A neutral missing aluminum atom in AlN (biaxially strained by -0.5% in the (0001) plane, cell of 36 atoms) was studied in DFT (PBEsol), where its total magnetic moment per cell equals 3 Bohr magnetons and its largest local magnetic moment (spin contribution) equals 0.422 Bohr magnetons.

Within DFT (PBE), tin substituting for gallium (site 2 of 3) in Ga3Nb3N8 in Pm, no. 6 (on 1 of 6 sublattice sites) (remark: doubtful) is found to have a total magnetic moment per cell of 0.395 Bohr magnetons and a largest local magnetic moment (spin contribution) of 0.113 Bohr magnetons.

Ca substituting for Sc (site 2 of 2) in Sc2AlGaO6 in R3 (1 in 8) was studied in DFT (PBEsol), where its total magnetic moment per cell equals 0.999 Bohr magnetons and its largest local magnetic moment (spin contribution) equals 0.085 Bohr magnetons.

Lead substituting for gallium (next to 4 N) in GaAlNP in P3m1, no. 156 (with 12.5% lead) was studied in DFT (PBEsol) (remark: doubtful: the moment doesn't fit the electron count, so bands are partly filled on this k-mesh), where its total magnetic moment per cell equals 0.572 Bohr magnetons and its largest local magnetic moment (spin contribution) equals 0.085 Bohr magnetons.

Within DFT (PBEsol), a neutral missing sulfur atom (next to 1 Ti and 2 Zr) in ZrTiS4 in P2_1/m, no. 11 (supercell size: 24 atoms) (remark: doubtful: the moment doesn't fit the electron count, so bands are partly filled on this k-mesh) is found to have a total magnetic moment per cell of 1.223 Bohr magnetons and a largest local magnetic moment (spin contribution) of 0.217 Bohr magnetons.

Neutral hydrogen in an interstitial position in ZnS in I-4m2, no. 119 (biaxially strained by -1% in the (001) plane, cell of 32 atoms) was studied in DFT (PBEsol), where its total magnetic moment per cell equals 0.961 Bohr magnetons and its largest local magnetic moment (spin contribution) equals 0.192 Bohr magnetons.

Within DFT (PBE), nitrogen substituting for carbon in SiC in Imm2, no. 44 (doped with 6.25% nitrogen and biaxially strained by +2.25% in the (110) plane) (remark: doubtful) is found to have a total magnetic moment per cell of 0.089 Bohr magnetons and a largest local magnetic moment (spin contribution) of 0.003 Bohr magnetons.

Iron substituting for tin in SnGeSe4 in I-4, no. 82 (on 1 of 5 sublattice sites) was studied in MS2, where its total magnetic moment per cell equals 4 Bohr magnetons and its largest local magnetic moment (spin contribution) equals 3.040 Bohr magnetons.